Simulation summary

Task: estimate the TM result for a neutral Al-on-Pt antisite (next to 2 Al, 1 Ge, 4 Pt and 4 Sc) in Sc2Pt4AlGe in Amm2 (24-atom cell, from the pure elements) (remark: doubtful: it includes the strain energy of another functional's geometry).
Answer: ΔEf 1.03 eV

Task: estimate the vdW-DF2 result for a neutral W vacancy (next to 9 Al and 3 Cu) in W2AgCuAl8 in P312 (36-atom cell, from the pure elements) (remark: doubtful: it includes the strain energy of another functional's geometry).
Answer: ΔEf 0.71 eV

Task: estimate the PBEsol result for a neutral Nb-site vacancy (V_Nb) (14-fold site) in Nb6WPt in I4/mmm (32-atom supercell, referenced to the pure elements).
Answer: ΔEf 3.28 eV

Q: What does mBEEF give for a neutral Mg antisite on the Al site (Mg_Al) (site 2 of 3) in Mg5Al9 in R-3m (56-atom cell, Mg-rich growth conditions) (remark: doubtful: it includes the strain energy of another functional's geometry)?
A: The ΔEf is 0.06 eV.

Task: estimate the PBEsol result for a neutral Al antisite on the Pd site (Al_Pd) (12-fold site) in PtPd2Al in Fmmm (32-atom supercell, referenced to the pure elements).
Answer: ΔEf -1.33 eV

Task: estimate the optPBE-vdW result for a neutral Mg-site vacancy (V_Mg) in MgAu2O4 in C2/c (28-atom supercell, referenced to the pure elements) (remark: doubtful: it includes the strain energy of another functional's geometry).
Answer: ΔEf 8.53 eV

Task: estimate the LDA result for neutral interstitial O (O_i) in bismuth triselenide in R-3c (30-atom cell, Se-rich growth conditions) (remark: doubtful: it includes the strain energy of another functional's geometry).
Answer: ΔEf -0.65 eV

Q: What does SevenNet-l3i5 (machine-learned potential) give for a neutral Rh antisite on the In site (Rh_In) in SrRhZnIn in R3m (32-atom supercell, referenced to the pure elements)?
A: The ΔEf is 0.68 eV.

Q: What does r2SCAN+rVV10 give for a neutral S antisite on the Pt site (S_Pt) (next to 4 Se and 2 Te) in Pt4SSe5Te2 in Pm (24-atom supercell, referenced to the pure elements) (remark: doubtful: it includes the strain energy of another functional's geometry)?
A: The ΔEf is 2.15 eV.

Q: What does rSCAN give for a neutral O-site vacancy (V_O) (site 1 of 4) in Pb2HfTiO6 in Cm (30-atom supercell, referenced to the pure elements) (remark: doubtful: it includes the strain energy of another functional's geometry)?
A: The ΔEf is 5.06 eV.

Q: What does optPBE-vdW give for a neutral O vacancy (next to 1 Cu) in Ba2CuO4 in I4/mmm (35-atom cell, from the pure elements) (remark: doubtful: it includes the strain energy of another functional's geometry)?
A: The ΔEf is 0.93 eV.

Q: What does r²SCAN give for a neutral Pd-site vacancy (V_Pd) in Mg4Pt2PdAg in R-3m (32-atom supercell, referenced to the pure elements)?
A: The ΔEf is 1.17 eV.

Task: estimate the HSE06 result for a neutral Al-site vacancy (V_Al) (next to 4 Sb) in Al5PAsSb3 in R3m (40-atom supercell, referenced to the pure elements) (remark: doubtful: it includes the strain energy of another functional's geometry).
Answer: ΔEf 3.13 eV

Q: What does PBEsol give for a neutral Mn-on-B antisite in MnB2 in P6/mmm (24-atom cell, Mn-rich)?
A: The ΔEf is 2.80 eV.

Task: estimate the MACE-MPA-0 (machine-learned potential) result for a neutral Cl-site vacancy (V_Cl) in tetragonal bismuthyl chloride in P4/nmm (24-atom supercell, referenced to the pure elements) (remark: doubtful: it includes the strain energy of another functional's geometry).
Answer: ΔEf 2.17 eV

Q: What does PBEsol give for a neutral Ac-site vacancy (V_Ac) in MgAc2O4 in I4/mmm (35-atom supercell, referenced to the pure elements)?
A: The ΔEf is 10.82 eV.

Q: What does HSE06 give for a neutral Pd antisite on the Ga site (Pd_Ga) (6-fold site) in ScPdGa4 in P2_1/m (24-atom supercell, referenced to the pure elements) (remark: doubtful: it includes the strain energy of another functional's geometry)?
A: The ΔEf is -1.25 eV.

Task: estimate the LDA result for a neutral Te antisite on the Hg site (Te_Hg) (site 5 of 5) in CdHg5STe5 in Cm (36-atom supercell, referenced to the pure elements) (remark: doubtful: it includes the strain energy of another functional's geometry).
Answer: ΔEf 1.56 eV

Q: What does r²SCAN give for a neutral Y-site vacancy (V_Y) in Y2Cu2Ga in C2/m (35-atom supercell, referenced to the pure elements)?
A: The ΔEf is 1.93 eV.

Task: estimate the rVV10 result for a neutral Ga-on-In antisite (next to 1 In, 1 S and 2 Se) in In3GaSe2S2 in Pm (32-atom cell, from the pure elements).
Answer: ΔEf -0.20 eV

Q: What does PET-OMAD-S (machine-learned potential) give for a neutral Al-site vacancy (V_Al) (site 1 of 2) in ScInAl2N4 in Pmm2 (32-atom supercell, referenced to the pure elements)?
A: The ΔEf is 7.66 eV.

Task: estimate the PBEsol result for a neutral Zr antisite on the Sn site (Zr_Sn) in ZrAuInSn in Pmmm (32-atom supercell, referenced to the pure elements).
Answer: ΔEf -0.27 eV

Q: What does HSE06 give for neutral interstitial Ar (Ar_i) in Sr2NbO4 in I4/mmm (35-atom supercell, referenced to the pure elements) (remark: doubtful: it includes the strain energy of another functional's geometry)?
A: The ΔEf is 2.80 eV.

Task: estimate the PBEsol result for a neutral Sn antisite on the Cu site (Sn_Cu) in Ag2CuSnTe4 in I-42m (32-atom supercell, referenced to the pure elements).
Answer: ΔEf 0.21 eV

Task: estimate the MACE-MPA-0 (machine-learned potential) result for a neutral Te-site vacancy (V_Te) (site 1 of 2) in Y8As3Te4S in R-3m (32-atom supercell, referenced to the pure elements).
Answer: ΔEf 3.76 eV

Task: estimate the r²SCAN result for a neutral Ag vacancy (site 4 of 5) in Ag12InSn3 in P4/mmm (32-atom cell, from the pure elements).
Answer: ΔEf 0.47 eV

Task: estimate the PBEsol result for a neutral Rb vacancy (site 2 of 2) in Rb2TlInO4 in P2/m (32-atom cell, from the pure elements).
Answer: ΔEf 2.84 eV

Task: estimate the r²SCAN result for a neutral vanadium-site vacancy (v_V) (16-fold site) in V5Cr in P6_3/mmc (36-atom cell, V-rich growth conditions).
Answer: ΔEf 5.42 eV

Q: What does r²SCAN give for a neutral Si-site vacancy (V_Si) (site 3 of 4) in W3Ti5Si8 in Pmm2 (32-atom supercell, referenced to the pure elements)?
A: The ΔEf is 2.51 eV.

Q: What does HSE06 give for a neutral Au interstitial in La2Pd4AuSb3 in P-4m2 (30-atom cell, from the pure elements) (remark: doubtful: it includes the strain energy of another functional's geometry)?
A: The ΔEf is 1.58 eV.

Task: estimate the r2SCAN+SOC result for a neutral Mg antisite on the Au site (Mg_Au) (8-fold site) in Sr3Mg4Au4 in Immm (33-atom supercell, referenced to the pure elements) (remark: doubtful: it includes the strain energy of another functional's geometry).
Answer: ΔEf 2.04 eV

Q: What does HSE06 give for a neutral Ar interstitial in Ca4AuZn in P4/mmm (24-atom cell, from the pure elements) (remark: doubtful: it includes the strain energy of another functional's geometry)?
A: The ΔEf is 2.86 eV.